Simulation summary

When the (130) face of orthorhombic W₃CoB₃ [Cmcm, No. 63] (outermost layer 2 B, subsurface W₂B) is calculated with r2SCAN, the perpendicular relaxation of the outermost boron atoms away from the slab's central plane is -0.04 Å. We ran r2SCAN on the (101̄1) face of rhombohedral MgZr₂ [R3̄m, No. 166] (outermost layer Zr, subsurface Mg) and found that its perpendicular relaxation of the outermost zirconium atoms away from the slab's central plane is -0.27 Å. We ran r2SCAN on the (001) face of tetragonal Ba₃In₂O₅F₂ [I4/mmm, No. 139] (outermost layer F, subsurface Ba) and found that its perpendicular relaxation of the outermost fluorine atoms away from the slab's central plane is -0.11 Å. We ran r2SCAN on the (10-17) surface of Ca2SeS [R-3m] (ending in half a plane of S over Ca) and found that its perpendicular relaxation of the outermost sulfur atoms away from the slab's central plane is -0.01 Å. When the (101̄0) face of epsilon-diiron nitride (outermost layer a half-occupied layer of Fe₂N, subsurface Fe₂N and Fe₂N) is calculated with r2SCAN, the perpendicular relaxation of the outermost iron atoms away from the slab's central plane is -0.23 Å and the perpendicular relaxation of the outermost nitrogen atoms away from the slab's central plane is -0.04 Å. We ran r2SCAN+rVV10 on the (001) face of monoclinic La₄GeSb₂Se [P2/m, No. 10] (outermost layer a half-occupied layer of GeSe, subsurface 2 La) and found that its perpendicular relaxation of the outermost germanium atoms away from the slab's central plane is -0.33 Å and its perpendicular relaxation of the outermost selenium atoms away from the slab's central plane is -0.22 Å. We ran r2SCAN on the (010) surface of Ca2PO3N [Pnma] (ending in O over Ca2PON) and found that its perpendicular relaxation of the outermost oxygen atoms away from the slab's central plane is -0.10 Å. We ran r2SCAN on the (102) face of warwickite MgGaO(BO₃) (outermost layer MgGa, subsurface MgGaO₈) and found that its perpendicular relaxation of the outermost magnesium atoms away from the slab's central plane is -0.86 Å and its perpendicular relaxation of the outermost gallium atoms away from the slab's central plane is 0.17 Å. When the (001) face of orthorhombic tin(II) sulfate [Pnma, No. 62] (outermost layer O, subsurface O and S) is calculated with r2SCAN+rVV10, the perpendicular relaxation of the outermost oxygen atoms away from the slab's central plane is 0.04 Å. We ran r2SCAN on the (001) face of monoclinic Zr₂O(AsO₄)₂ [C2/m, No. 12] (outermost layer ZrO₃, subsurface OAs) and found that its perpendicular relaxation of the outermost zirconium atoms away from the slab's central plane is -0.32 Å. When the (101̄1) face of hexagonal BaIn₂P₂ [P6₃/mmc, No. 194] (outermost layer a half-occupied layer of BaIn₂, subsurface In) is calculated with r2SCAN+rVV10, the perpendicular relaxation of the outermost indium atoms away from the slab's central plane is -0.70 Å and the perpendicular relaxation of the outermost barium atoms away from the slab's central plane is 0.06 Å. When the (022̄1) face of rhombohedral Ag₃CuO₂ [R3̄m, No. 166] (outermost layer O, subsurface Ag₃Cu) is calculated with r2SCAN, the perpendicular relaxation of the outermost oxygen atoms away from the slab's central plane is -0.11 Å. We ran r2SCAN on the (001) surface of BaPd2S4 [P21/m] (ending in half a plane of Ba2S2 over S) and found that its perpendicular relaxation of the outermost sulfur atoms away from the slab's central plane is 0.07 Å and its perpendicular relaxation of the outermost barium atoms away from the slab's central plane is -0.39 Å. When the (10-3) surface of C14H10Li2O6 [P21/c] (ending in H (out of C2H2O) over H (out of C2H2), C (out of C2H2O4), half a plane of C2H2, C, O (out of C2H2O), LiC, C2H2 (out of C2H2O), C4H4O4 (out of C6H6O4), C, C2HO (out of C2H2O) and LiC) is calculated with r2SCAN+rVV10, the perpendicular relaxation of the outermost hydrogen atoms away from the slab's central plane is 0.13 Å. When the (110) face of sanbornite (barium disilicate) (outermost layer O, subsurface O and SiO) is calculated with r2SCAN, the perpendicular relaxation of the outermost oxygen atoms away from the slab's central plane is -0.32 Å. We ran r2SCAN+U on the (001) face of monoclinic Ba₂LaMoO₆ [C2/m, No. 12] (outermost layer a half-occupied layer of La, subsurface O) (remark: The ionisation energy lies outside the usual range, so it may be wrong) and found that its perpendicular relaxation of the outermost lanthanum atoms away from the slab's central plane is -0.14 Å. We ran r2SCAN on the (021) face of orthorhombic vanadium(II) sulfide [Cmcm, No. 63] (outermost layer a half-occupied layer of S, subsurface a half-occupied layer of V, a half-occupied layer of S and V) and found that its perpendicular relaxation of the outermost sulfur atoms away from the slab's central plane is -0.01 Å. We ran r2SCAN+rVV10 on the (101̄) face of monoclinic BaAuSbTe₃ [P2₁/m, No. 11] (outermost layer Ba, subsurface Te) and found that its perpendicular relaxation of the outermost barium atoms away from the slab's central plane is -0.41 Å. When the (101) face of triclinic C₂₈H₂₈Br₂Cd₂N₄O₁₀ [P1̄, No. 2] (outermost layer O, subsurface H) is calculated with r2SCAN+rVV10, the perpendicular relaxation of the outermost oxygen atoms away from the slab's central plane is -0.01 Å. When the (101) face of orthorhombic Sc₃InS [Pnma, No. 62] (outermost layer 2 Sc, subsurface S) is calculated with r2SCAN, the perpendicular relaxation of the outermost scandium atoms away from the slab's central plane is -0.22 Å. We ran r2SCAN on the (213̄4) face of rhombohedral La₃YO₆ [R3̄, No. 148] (outermost layer LaO, subsurface LaO and La₂Y₂O₈) and found that its perpendicular relaxation of the outermost oxygen atoms away from the slab's central plane is -0.14 Å and its perpendicular relaxation of the outermost lanthanum atoms away from the slab's central plane is -0.23 Å. We ran r2SCAN on the (110) face of spinel MnSc₂Se₄ (outermost layer a half-occupied layer of Sc, subsurface Se) and found that its perpendicular relaxation of the outermost scandium atoms away from the slab's central plane is -0.35 Å. When the (100) surface of spinel MgIn2O4 [Fd-3m] (ending in half a plane of Mg over In2O4) is calculated with r2SCAN, the perpendicular relaxation of the outermost magnesium atoms away from the slab's central plane is -1.04 Å. We ran r2SCAN on the (112) face of orthorhombic Fe₃B₄ [Immm, No. 71] (outermost layer B, subsurface FeB) and found that its perpendicular relaxation of the outermost boron atoms away from the slab's central plane is -0.02 Å. When the (001) face of orthorhombic manganese orthoborate [Pnnm, No. 58] (outermost layer Mn, subsurface 2 O) is calculated with r2SCAN+U, the perpendicular relaxation of the outermost manganese atoms away from the slab's central plane is -0.27 Å. When the (110) surface of Ni3V2O8 [Cmce] (ending in O over half a plane of O and NiVO) is calculated with r2SCAN+U, the perpendicular relaxation of the outermost oxygen atoms away from the slab's central plane is 0.10 Å. We ran r2SCAN on the (101̄0) face of hexagonal TbZnSn [P6₃/mmc, No. 194] (outermost layer 0.5 Tb (out of 2 Tb), subsurface Zn (out of ZnSn), Sn (out of ZnSn), 1.5 Tb (out of 2 Tb) and ZnSn) and found that its perpendicular relaxation of the outermost terbium atoms away from the slab's central plane is -0.28 Å. We ran r2SCAN on the (101) surface of YRh2Si2 [I4/mmm] (ending in half a plane of Y over Rh) and found that its perpendicular relaxation of the outermost yttrium atoms away from the slab's central plane is -0.26 Å. When the (0001) surface of NiAs-type TiSe [P63/mmc] (ending in half a plane of Se over Ti) is calculated with r2SCAN, the perpendicular relaxation of the outermost selenium atoms away from the slab's central plane is -0.06 Å. When the (101̄0) face of trigonal LaGaTeO₆ [P3̄1c, No. 163] (outermost layer Ga (out of GaTe), subsurface a half-occupied layer of O, a half-occupied layer of O, Te (out of GaTe) and La₂O₄) is calculated with r2SCAN, the perpendicular relaxation of the outermost gallium atoms away from the slab's central plane is -0.38 Å. We ran r2SCAN on the (110) face of B2 IrAl (outermost layer IrAl, subsurface IrAl) and found that its perpendicular relaxation of the outermost aluminum atoms away from the slab's central plane is 0.13 Å and its perpendicular relaxation of the outermost iridium atoms away from the slab's central plane is -0.10 Å. When the (110) surface of HoCu4Cd [F-43m] (ending in half a plane of Cu over HoCu2Cd) is calculated with r2SCAN, the perpendicular relaxation of the outermost copper atoms away from the slab's central plane is -0.24 Å.